DFT results

formula & case & functional & remark & result \\
\hline
a free-standing (001) film of 6 cation layers cut from polar orthorhombic (Pca21) HfO2 & polar axis c, with 1 × (Cl⁻ added on the positive face and H⁺ added on the negative face) per 26 Å² cell & one-shot HSE06 on r2SCAN+rVV10 orbitals and geometries & this method missed its lab check; sensitive to the arrangement of H; the k-mesh can miss a band edge & ionization energy from the bulk VBM at the positive polar surface 8.03 eV; bulk-referenced IP on the negative side of the polarization 7.64 eV \\
a free-standing (001) film of 4 cation layers cut from monoclinic (P21/c) ZrO2 & bare & HSE06 on r2SCAN+rVV10 geometries & not checked against measurements; the k-mesh can miss a band edge & average ionization potential of the two surfaces 8.05 eV; mean of the top- and bottom-surface EAs 3.00 eV; computed electronic band gap (counting any surface states) 5.05 eV \\